Calculated properties

Within PBE0-D3(BJ)//ωB97X-D3(BJ), gaseous Mo(tBu)Cl5 (name: (tert-butyl)pentachloromolybdenum) (remark: not checked against measurements; lacks the spin-orbit correction; the neutral has a lower form) is found to have an adiabatic EA with rearrangement of the anion of 3.99 eV.
A random atom in a-InGaZnO4 at a low density of 5.24 g/cm³ (defect-free) was studied in LAK ΔSCF on r2SCAN geometries (remark: not checked against measurements; a learned potential made the glass), where its mean Zn 2p core-level binding-energy shift over 16 sites (relative to the Zn mean in the defect-free film) equals 0.16 eV, its Zn 2p core-level shift (CLS) from the mean Zn 2p BE of the defect-free film, minimum across 16 sites equals -0.46 eV, its highest of 16 site-resolved zinc 2p binding-energy shifts, with the zinc mean in the defect-free film taken as zero equals 0.83 eV and its 1σ spread of the Zn 2p core-level binding-energy shift over 16 sites equals 0.37 eV.